DFT results

Q: What does vdW-DF-C09 give for ordered Ga0.5Al0.5Se (space group P-6m2)?
A: The theoretical minimum vertical band gap is 1.311 eV.